Calculated properties

Formula; Symmetry; System; Functional; Remark; Result
tetragonal hafnium(IV) silicate; No. 141; Hf-site vacancy (VHf), spin-polarized, total moment 1 μB at charge state -3 and 0 μB at charge state -4; r²SCAN; "one charge is never the lowest (negative U); less sure for a partly filled level; this method missed its lab check"; "E(3-/4-) - E_VBM 1.31 eV; E_CBM - E(3-/4-) 4.69 eV"
amorphous TiO2 with 4.1 OH/nm²; -; "tricarbonyl(trimethylenemethane)ruthenium adsorbed on a full inhibitor layer of trimethoxy(propyl)silane (bound by Si(nPr)(OMe)3 + H* → SiC5H13O2* + CH4O; 2.0 per nm²), 1.46 nm² supercell"; r2SCAN+rVV10; one patch of a glass that a learned potential made; "shortest distance from the molecule's H to an inhibitor's O 2.47 angstrom; h(Ru) of the precursor above the uppermost heavy atom of the unperturbed layer 0.1 angstrom; q_Bader of the adsorbed molecule 0.00 e"
pair of neutral Na and Mn atoms in vacuum; -; head-on impact, CM-frame energies, lowest electronic state obtained; scalar-relativistic MP2; not checked against measurements; internuclear separation at closest approach for E = 3000 eV 0.2655 angstrom
amorphous 4:1:1 indium-gallium-zinc oxide; -; "O atom (neighbours Ga at 1.86 Å (which has 4 O), In at 2.06 Å (6 O), In at 2.17 Å (6 O); 3.73 Å from the defect) at an O vacancy holding one H (charge -1; as H on metal; the missing O was bonded to 3 In and 1 Ga; nearest metals In at 1.6 Å, In at 1.7 Å, In at 2.5 Å, In at 3.3 Å and In at 3.4 Å)"; r²SCAN; "not checked against measurements; a learned potential made the glass; it may ionize in a larger cell; metals trap two of the electrons, and in HSE06 such forms are almost never as stable as charge +1; without the cell's charged background, about 0.2 eV higher per unit of positive charge; with the core hole its sign may differ"; "initial-state O 1s core-level binding energy shift relative to the O average in the defect-free film -0.55 eV; initial-state contribution to the O 1s binding energy shift, referenced to the same atom with no defect present -0.92 eV"
gaseous Te(NH2)⁻; -; singlet, anion of: amidotellurium; ωB97X-D3(BJ); -; "harmonic vibrational frequency of mode 1 of 6 (ascending order) 518 cm⁻¹; harmonic vibrational frequency of mode 2 of 6 (ascending order) 819 cm⁻¹; harmonic vibrational frequency of mode 3 of 6 (ascending order) 926 cm⁻¹; harmonic vibrational frequency of mode 4 of 6 (ascending order) 1581 cm⁻¹; harmonic vibrational frequency of mode 5 of 6 (ascending order) 3500 cm⁻¹; harmonic vibrational frequency of mode 6 of 6 (ascending order) 3583 cm⁻¹"
SiH3I adsorbed on the (010) surface of NiSi with mixed Ni/Si termination (lattice parameters b < a < c); -; -; detailed balance with unit sticking on optB88-vdW//rev-vdW-DF2; "the same calculation in rev-vdW-DF2 missed its lab check on binding energies; some starts fell apart, so it may be short-lived"; "log₁₀ of the desorption rate coefficient in s⁻¹ at 200 °C 6.1; log₁₀ of the desorption rate coefficient in s⁻¹ at 300 °C 7.9; log₁₀ of the desorption rate coefficient in s⁻¹ at 400 °C 9.2"
orthorhombic hafnium monosilicide; No. 62; Hf substituting for Si and paired with an Si self-interstitial, most stable of the geometries considered; RPBE + dilute-defect thermodynamics; not checked against measurements; "effective formation energy at 300 °C in the stoichiometric crystal 7.37 eV; Arrhenius formation energy at 300 °C in Hf-rich material (0.2 at.% excess Hf) 5.37 eV; Arrhenius formation energy at 300 °C in Si-rich material (0.2 at.% excess Si) 8.82 eV"
the reaction H2* → 2 H* on Ru(0001) precovered with 1.9 dmpd per nm²; -; 1.59 nm² cell, dmpd: 2,4-dimethylpentadienyl; optB88-vdW//rev-vdW-DF2; "not checked against measurements; an adsorbed state may be short-lived"; reaction energy E_rxn, non-interacting separate adsorbates -0.66 eV
amorphous 5:1:3 indium-gallium-zinc oxide; -; "O atom (neighbours Ga at 1.82 Å (which has 3 O), In at 2.08 Å (5 O), In at 2.19 Å (6 O); 2.92 Å from the defect) at an O vacancy (charge +1; the missing O was bonded to 1 In, 1 Ga and 1 Zn; nearest metals Ga at 1.6 Å, Zn at 1.7 Å, In at 2.3 Å, Zn at 3.4 Å and In at 3.5 Å)"; LAK on r2SCAN geometries; "a learned potential made the glass; it may ionize in a larger cell; this form is never the stable one in HSE06"; "local s spin magnetization inside the PAW sphere 0.006 electrons; p-orbital spin population in the atom's PAW sphere 0.061 electrons"
4H-carborundum; -; F replacing C neighboring a Si-site vacancy (FC–VSi), hexagonal C site plus cubic (k) Si site, M(q = 0) = 1 μ_B, M(q = -1) = 0 μ_B; HSE06 + one-dimensional multiphonon theory; "the carrier changes its orbital on the way; such values missed their lab check badly, and real capture can be far faster"; "direct NMP electron capture cross section, 300 K, charge state 0 4.5e-19 cm²; direct NMP electron capture cross section, 150 K, charge state 0 4.4e-19 cm²; direct NMP electron capture cross section, 450 K, charge state 0 6.5e-19 cm²; electron capture coefficient Cn at 300 K by direct multiphonon capture, initial charge state 0 8.9e-12 cm³/s; activation energy of the electron capture cross-section near 300 K, charge state 0 0.01 eV"
gas-phase dissociative ionization e⁻ + InEt2Cl → InEtCl⁺ + C2H5 + 2 e⁻; -; -; B2GP-PLYP-D3(BJ)//ωB97X-D3(BJ); not checked against measurements; thermodynamic threshold (T = 0 K) 9.14 eV
AlCl3(ads) → AlCl2(ads) + Cl(ads) on θ-CuAl2(001) (Al termination, Cu precoverage 21.9 nm⁻²); -; surface cell area 1.46 nm²; harmonic transition-state theory on r2SCAN+rVV10//rev-vdW-DF2; "the same calculation in rev-vdW-DF2 missed its lab check on clean surfaces' barriers; the layer has a lower arrangement that the search missed; the barrier may be too high, as the path starts above the reactants' lowest state; the saddle has no imaginary mode on a rigid slab; the surface itself rearranges; counts from the reactant's rearranged layer; the top may be too high, as its layer is in a higher form than the reactant's; the layer is metastable; the saddle is mainly another motion than the bond's breaking; may be too fast, as any rise to the separated fragments isn't counted"; log10 of the reactive sticking probability at 300 °C 0.0
dissociation of adsorbed cyclo[CCCH2CH2CH(O)CHCH2CH2] into cyclo[CCCH2CH2CCH(O)CH2CH2]* and H* on Ir(211); -; -; RPBE//rev-vdW-DF2; not checked against measurements; reaction energy E_rxn, non-interacting separate adsorbates 0.51 eV
orthorhombic titanium disilicide; No. 70; freestanding (001) thin film (t = 1.07 nm), 5-atomic-layer slab with an ordered overlayer of 5.1 O atoms per nm² adsorbed on its upper surface, axes chosen so that a < b < c; r²SCAN; "not checked against measurements; for the clean film: magnetic here, unlike the bulk, perhaps spuriously"; surface binding energy per adsorbed O atom with respect to ½ O2 (negative if favourable, not ZPE-corrected) -3.67 eV
α-Al2O3; R-3c; Y on Al's site, in its lowest form at each charge; HSE; not checked against measurements; "V_rel (q = +1, EF = VBM) 14.3 Å^3; defect relaxation volume in charge state +1 at EF = E_CBM 22.5 Å^3"
clean wurtzite ZnO(10-10) surface; -; reaction SiMe3(NMe2) → SiMe3* + NMe2* (dissociative adsorption), 1.34 nm² surface cell; rev-vdW-DF2//r2SCAN+rVV10; "r2SCAN+rVV10 missed its lab check on barriers; a structure isn't fully relaxed; charge probably enters the slab's conduction band, so it's sensitive to the k-mesh and method"; reverse reaction barrier 0.49 eV
non-crystalline InGaZnO4; -; "Zn atom (neighbours O at 1.99, 2.01, 2.08 and 2.08 Å; nearest metal Ga at 2.86 Å; 2.27 Å from the defect) at an O vacancy (charge +2; the missing O was bonded to 1 Ga and 2 Zn; nearest metals Zn at 2.3 Å, Zn at 3.0 Å, Ga at 3.4 Å, Zn at 3.5 Å and Ga at 3.6 Å)"; r²SCAN; "not checked against measurements; a learned potential made the glass; includes a lasting rearrangement of the glass; without the cell's charged background, about 0.2 eV higher per unit of positive charge; with the core hole its sign may differ"; "initial-state Zn 1s core-level binding energy shift relative to the Zn average in the defect-free film 0.95 eV; initial-state contribution to the Zn 1s binding energy shift, referenced to the same atom with no defect present 0.85 eV"
amorphous 1:3:2 indium-gallium-zinc oxide; -; "O atom (neighbours Ga at 1.83 Å (which has 4 O), Ga at 1.84 Å (4 O), Zn at 2.08 Å (5 O); 2.86 Å from the defect) at an O vacancy holding one H (charge -1; as H on metal; the missing O was bonded to 1 In and 2 Ga; nearest metals Ga at 1.8 Å, Ga at 2.0 Å, Ga at 2.8 Å, In at 3.0 Å and Zn at 3.3 Å)"; r²SCAN; "not checked against measurements; a learned potential made the glass; metals trap two of the electrons, and in HSE06 such forms are almost never as stable as charge +1; includes a lasting rearrangement of the glass; without the cell's charged background, about 0.2 eV higher per unit of positive charge; with the core hole its sign may differ"; "initial-state O 1s core-level binding energy shift relative to the O average in the defect-free film -0.59 eV; initial-state contribution to the O 1s binding energy shift, referenced to the same atom with no defect present -0.73 eV"
Pt(CH3)3* fragmentation step giving Pt(CH3)2* + CH3* on an Pt(111) slab; -; -; r2SCAN+rVV10//rev-vdW-DF2; the same calculation in rev-vdW-DF2 missed its lab check; forward activation barrier from the adsorbed reactant 0.62 eV
amorphous HfO2 with 6.7 F per nm²; -; etch step *HfF4 + *O + HF(g) + HF(g) → *HfF4-F + *O-H + HF(g) (HF splitting its H-F bond over HfF4 and O, with a second HF as the proton's relay), at a site where one Hf atom starts bonded to O at 1.96, O at 2.03, O at 2.03, F at 2.16, F at 2.18, F at 2.25, F at 2.43 Å, 1.19 nm² cell; rev-vdW-DF2//r2SCAN+rVV10; "not checked against measurements; one patch of a glass that a learned potential made; one site of one small amorphous model; the surface is metastable, as it has a lower form"; total co-adsorption energy of the two molecules in the initial state, negative for binding -1.48 eV
m-zirconium(IV) oxide; -; He_{i} diffusion, path: the lowest for long-range travel within one plane, charge 0; HSE; not checked against measurements; "lowest principal component of the activation elastic dipole tensor, transition state minus the orientation average of the ground state (positive if the crystal expands) 1.1 eV; ΔP2 (ΔP1 ≤ ΔP2 ≤ ΔP3), principal values of the saddle-point elastic dipole minus the orientation-averaged ground-state dipole, positive = expansive 7.7 eV; maximum eigenvalue of the elastic dipole difference P_saddle − ⟨Pgs⟩, with ⟨ ⟩ the average over orientations (positive = expansive) 10.1 eV"
InP:Se (F-43m, N_Se = 6.1×10²⁰ cm⁻³, 3.12% of P sites); -; non-SOC calculation, ordered array of charge-neutral dopants, undoped r2SCAN+rVV10 cell parameters; LAK on r2SCAN geometries; "the same calculation in HSE06 missed its lab check; the sampled k-points may miss some valleys"; "EF − EV 2.410 eV; upward shift of the absorption onset energy 0.884 eV; electron effective mass from the plasma frequency 0.299 m0; Drude plasma frequency 1.68 eV"
Ta2Be; I4/mcm; -; r²SCAN; not checked against measurements; "PDOS_Ta-s(EF)/ΣPDOS(EF) 5 %; Ta p-orbital share of the PDOS at EF 6 %; Ta d-state weight in the summed PDOS at EF 80 %; PDOS_Be-s(EF)/ΣPDOS(EF) 2 %; Be p-orbital share of the PDOS at EF 6 %"
the reaction SiFI2* → SiFI* + I* on Si-terminated PtSi(011) (axes b < a < c); -; -; harmonic transition-state theory on optB88-vdW//rev-vdW-DF2; "the same calculation in rev-vdW-DF2 missed its lab check on barriers; the saddle has no imaginary mode on a rigid slab"; "200 °C forward rate constant, log10(k/s⁻¹) 11.7; 300 °C forward rate constant, log10(k/s⁻¹) 11.8; 400 °C forward rate constant, log10(k/s⁻¹) 11.9; log₁₀(k_−1/s⁻¹), reverse step, per site with θ = 1 for each reacting adsorbate, T = 300 °C 8.0"